Computed values

Within harmonic transition-state theory on optB88-vdW//rev-vdW-DF2, the reaction Ru(EtCp)* → Ru(cyclo[C(CHCH3)CHCHCHCH])* + H* on Ru(10-11) (remark: the same calculation in rev-vdW-DF2 missed its lab check on barriers) is found to have a log10 of the forward rate constant in s⁻¹ (200 °C) of 6.9, a log10 of the forward rate constant in s⁻¹ (300 °C) of 7.9, a log10 of the forward rate constant in s⁻¹ (400 °C) of 8.6 and a log10 of the backward rate constant in s⁻¹ (300 °C, per site at unit coverages) of 4.7.

Within harmonic transition-state theory on rev-vdW-DF2, the reaction Mo((CH3)3CN)2(N(CH3)2)* → Mo((CH3)3CN)(N(CH3)2)* + (CH3)3CN* on Mo(110) (remark: this method missed its lab check on barriers; the saddle has no imaginary mode on a rigid slab) is found to have a log10 of the forward rate constant in s⁻¹ (200 °C) of 8.3, a log10 of the forward rate constant in s⁻¹ (300 °C) of 9.0, a log10 of the forward rate constant in s⁻¹ (400 °C) of 9.6 and a log10 of the backward rate constant in s⁻¹ (300 °C, per site at unit coverages) of -0.8.